{"compound": "TiTaNbCo9", "space_group": "Amm2", "system": "+2% uniaxial strain along [100]", "method": "PBE", "remark": "doubtful: the cells may be in different spin or electronic states, so their differences needn't come from the stated change", "net magnetization [μ_B/atom]": 0.49}
{"compound": "InMn7O12", "space_group": "C2/m, monoclinic", "method": "r²SCAN", "net magnetization [μ_B/atom]": 1.40}